First-principles data

| compound | case | theory | remark | TS energy referenced to the separated reactants, neutral dangling bond and gas-phase HF [eV] |
|---|---|---|---|---|
| SiO2 on Si0.5Ge0.5(001) strained to Si | Si dangling bond (backed by two Si and one Ge, a model of the Pb1 centre) near the interface, 1.0 Å into the Si0.5Ge0.5 from interface 1, total charge 0, reaction: Si• + HF → Si-F + H | HISS | one path at one site in one model; a route with other bond changes is lower; the released atom ends up bonded, not free; not checked against measurements | 1.87 |